Simulation summary

SrYScTe4 (space group P2/m) (+2.4% biaxial strain in the (001) plane) was studied in GW (G₀W₀@r²SCAN), where its computed bandgap equals 1.87 eV.
Within HSE12s, Mg2Si (space group Fm-3m) (under an applied pressure of 6 GPa) is found to have a computed bandgap of 0.38 eV. In the lab, Mg2Si (antifluorite, Fm-3m) at ambient pressure shows a band gap of 0.77 eV (0 K).
Ti2AuB2 (space group Cmmm) was studied in rev-vdW-DF2, where its computed bandgap equals 0.00 eV.
As4O2S2TeSe (space group Cm) was studied in HSE06+D3(BJ), where its computed bandgap equals 1.20 eV.
ordered SnSe0.25Te0.75 (space group P4/mmm) (in the Pb4SeTe3 lattice) was studied in DFT-r2SCAN, where its computed bandgap equals 0.00 eV.
Within DFT-HSE06, ordered MgHfAs0.5P1.5 (space group Pm) (under an applied pressure of 3 GPa) is found to have a computed bandgap of 0.00 eV.
LaYBi2 (space group C2/m) was studied in SOGGA, where its computed bandgap equals 0.00 eV.
NaCu3TiS4 (space group P-43m) was studied in DD-r²SCANH, where its computed bandgap equals 2.99 eV.
Ru2PtNi (space group Cmmm) (ε_biax = +2.4% in the (100) plane) was studied in LAK, where its computed bandgap equals 0.00 eV.
zincblende GaN was studied in RS-DDH, where its computed bandgap equals 3.07 eV. Experimentally, it has a band gap of 3.3 eV (zincblende, 0 K).
SnO2 (space group P-3m1) was studied in rVV10, where its computed bandgap equals 1.30 eV. As measured, SnO2 (tetragonal) has a band gap of 3.6 eV (bulk value).
Within DFT-HSE06, TaRuAs (space group F-43m) (ε_biax = +3% in the (111) plane) is found to have a computed bandgap of 1.10 eV.
Within DFT-HSE06, ordered WSe0.5STe0.5 (space group Cm) (+0.5% axial strain in the [001] direction) is found to have a computed bandgap of 0.85 eV.
Pb4Hg2Se5Te (space group P-3m1) was studied in DFT (LDA), where its computed bandgap equals 0.00 eV.
Nb3CuAu2Zn6 (space group Cmmm) (-3.6% axial strain in the [010] direction) was studied in DFT-HSE06, where its computed bandgap equals 0.00 eV.
Within B1WC, rocksalt MgTe is found to have a computed bandgap of 1.25 eV. Experiment gives MgTe (phase not stated) a band gap of 3.49 eV.